* O vacancy with 2 N in place of 2 O beside it near the interface of amorphous HfO2 on monolayer WS2, a-HfO2 side of interface 1, d = 1.1 Å: r2SCAN+rVV10 (remark: one site in one model; a metastable level in HSE06; involves a charge at which two N have bonded as N2 or its anion; a nearby site is lower; a lower state of another sort isn't counted; the defect moves or rebonds away from this site; includes a wider rearrangement of the stack; the same calculation in HSE06 missed its lab check) +5/+4 transition energy above the valence-band top of single-layer WS2 1.26 eV, +4/+3 transition energy above the valence-band top of single-layer WS2 1.49 eV